DFT results

Within r²SCAN, CsPdCl3 in C2/m is found to have a ΔEf of -1.33 eV atom⁻¹.